Crystal  Space group  System  Functional  Remark  Result
baddeleyite (O2Zr)  -  H in an interstitial position  DD-RSH-CAM  a lower state may be missing; this method missed its lab check  transition level above valence band (+1/-1) 4.75 eV; transition level below conduction band (+1/-1) 1.53 eV
GaInO4Zn  P2/m  O monovacancy paired with substitutional Sn on the Ga site, cation-ordered model, O sublattice site surrounded by 1 Ga + 3 In at 2.15 Å on average, spin moment 0 μB at charge +3 and 1 μB at charge +2, higher-energy local minimum at charge +2  HISS  one charge is never the lowest (negative U); the pair isn't bound at some charges; this method missed its lab check  transition level above valence band (+3/+2) 2.29 eV; transition level below conduction band (+3/+2) 1.75 eV
TeZn  F-43m  F in an interstitial position  HSE06  a lower state may be missing; spin-orbit coupling matters here, and is left out; this method missed its lab check  transition level above valence band (+1/-1) 0.31 eV; transition level below conduction band (+1/-1) 2.02 eV
HfO2  Pca21  interstitial Ta  HSE06  a lower state may be missing; spin-orbit coupling matters here, and is left out; less sure for a partly filled d or f shell; the host's gap may be too narrow; this method missed its lab check  transition level above valence band (+4/+3) 3.14 eV; transition level below conduction band (+4/+3) 2.93 eV; transition level above valence band (+1/-1) 5.14 eV; transition level below conduction band (+1/-1) 0.93 eV